DFT results

formula & symmetry & method & compression modulus [GPa] \\
\hline
Y$_{4}$BiAs$_{2}$Se & P2/m & r2SCAN+rVV10 & 77 \\